First-principles data

LDA run on CaO2RuSe (P4/mmm), 5 GPa finished: density of states within about 0.2 eV of the Fermi level = 0.484 states/eV per atom
PBE run on Pt3NiGe2Si2 (Pm), -1.5% biaxial strain in the (001) plane finished: density of states within about 0.2 eV of the Fermi level = 0.301 states/eV per atom, energy relative to the unstrained cell = 5.343 meV/atom, mean in-plane stress, positive in tension = -3.675 GPa
optB86b-vdW run on MoN3Ti2 (P-3m1), 20 GPa finished: density of states within about 0.2 eV of the Fermi level = 0.470 states/eV per atom
PBE run on AlTa (P4/mmm) finished: density of states within about 0.2 eV of the Fermi level = 0.379 states/eV per atom, mean Fermi velocity = 5.663 10⁵ m/s, elastic constant C11 = 345.7 GPa, elastic constant C12 = 35.44 GPa, elastic constant C13 = 110.2 GPa, elastic constant C33 = 221.2 GPa